Calculations on Lu3Mg2CrS8 (lutetium magnesium chromium sulfide) in R-3m with DFT-r2SCAN yield an electron density of states mass of 2.6 m_e, an effective density of conduction states at 300 K of 1e+20 per cm³, a distance to the next conduction band of its spin of 0.27 eV, a hole mass of 1.5 m_e, a hole density of states mass of 3.3 m_e and an effective density of valence states at 300 K of 1.5e+20 per cm³.
With DFT-r2SCAN, we obtain for BaAuScS3 (barium gold scandium sulfide) in P2_1/m an electron mass (along b) of 0.41 m_e, an electron mass (along a) of 0.42 m_e and an electron mass (normal to the ab plane) of 13 m_e.
Calculations on the Rh-Cu compound Rh4Cu5 in I4/mmm with DFT-r2SCAN yield an interband ε2 (0.5 eV) of 153, an interband ε2 (0.75 eV) of 106, an interband ε2 (1 eV) of 60, an interband ε2 (1.25 eV) of 41, an interband ε2 (1.5 eV) of 37 and an interband ε2 (2 eV) of 25.
With DFT-HSE06, we obtain for La2PuO6 (lanthanum plutonium oxide) in Immm a theoretical least direct gap of 1.89 eV.